Computed values

HSE06 on r2SCAN geometries run on amorphous phase of InGaZnO4 (3 K/ps quench), Ga atom (bonded to 4 O; 3.00 Å from the defect) at an O vacancy (charge 0; the missing O was bonded to 1 Ga and 2 Zn; nearest metals Ga at 1.4 Å, Zn at 1.8 Å, Zn at 1.9 Å, Ga at 2.9 Å and Ga at 3.0 Å) (remark: such values missed their lab check; a learned potential made the glass) finished: quadrupole interaction constant C_Q of the ⁷¹Ga nucleus = 21.3 MHz